Simulation summary

## Y$_3$Ge$_2$Se in Immm, orthorhombic
r2SCAN results
formation enthalpy: -1.36 eV per atom